Within DFT-r2SCAN, a pair made of Sc at the Si position and B at the Si position in 4H-silicon carbide (4H polytype, charge -1, Cs symmetry, local vibrational mode: the 2nd highest of 4, mostly of atoms other than the defect's B, in a phonon gap) is found to have a share of the mode's kinetic energy (on a nearby C, the highest in share of 3 such) of 0.22, a share of the mode's kinetic energy (on a C 1.69 Å from the defect's B) of 0.17, a share of the mode's kinetic energy (on a nearby C, the 2nd highest in share of 3 such) of 0.11, a share of the mode's kinetic energy (on a C 1.84 Å from the defect's B) of 0.07, a share of the mode's kinetic energy (on a C 1.74 Å from the defect's B, the higher in share of 2 such) of 0.05 and a share of the mode's kinetic energy (on a nearby C, the 3rd highest in share of 3 such) of 0.04.